DFT results

With r2SCAN ΔSCF on r2SCAN+rVV10 geometries, we obtain for a surface Co atom (bonded to 9 Co, and to 2 C and Ru of the adsorbate; level with the adsorbate-free surface's top heavy atom) beside the adsorbed product of the step Ru(dmbd)(CO)3 → Ru(dmbd)(CO)2* + CO* (dmbd = 2,3-dimethylbutadiene) on clean Co(0001) surface (θ = 1.19 nm⁻²) (remark: its lab check passed, but had no case like this; the product may have lower forms; about the mean of a spin-split line) a core-level Co 2p3/2 binding-energy shift (relative to the substrate's own line) of -0.08 eV, an initial-state part of the Co 2p3/2 shift (relative to the substrate's own line) of -0.07 eV and a final-state (screening) part of the Co 2p3/2 shift (relative to the substrate's own line) of -0.01 eV.
With RPBE ΔSCF on r2SCAN+rVV10 geometries, we obtain for a surface Co atom (bonded to 7 Si, and to Se of the adsorbate; 0.4 Å below the adsorbate-free surface's top heavy atom) beside intact adsorbed H2Se on pristine CoSi$_{2}$(111) terminated by a complete Si–Co–Si triple layer (θ = 0.91 nm⁻²) (remark: its lab check passed, but had no case like this; at best metastable, as a reacted form is lower) a core-level Co 2p3/2 binding-energy shift (relative to the substrate's own line) of -0.20 eV.